Simulation summary

optB88-vdW run on W2IrRu in P4/mmm finished: ΔHf = -0.12 eV per atom
GAM run on Zn2Pd3Mo in #123 finished: ΔHf = -0.31 eV per atom
r2SCAN+SOC run on Y2B3C in #44 finished: ΔHf = -0.54 eV per atom
r2SCAN+SOC run on W2ZrS6 in #12 (remark: doubtful: it includes the strain energy of another functional's geometry) finished: ΔHf = -1.01 eV per atom
rVV10 run on Al3CuSc2 in #8 (remark: doubtful: it includes the strain energy of another functional's geometry) finished: ΔHf = -0.44 eV per atom
r2SCAN+rVV10 run on GeAs2S2Te2 in #160 finished: ΔHf = -0.05 eV per atom
DFT-LDA run on PtScLaSi2 in #119 (remark: doubtful: it includes the strain energy of another functional's geometry) finished: ΔHf = -1.02 eV per atom
DFT (PBEsol) run on SnPdZr in #216 finished: ΔHf = -0.84 eV per atom